First-principles data

KCr3O8 (P21/c) by r2SCAN+U → net magnetic moment 0.0 μB per atom
GdInO2 (C2/m) by r²SCAN (remark: the magnetic order is undecided) → net magnetic moment 0.0 μB per atom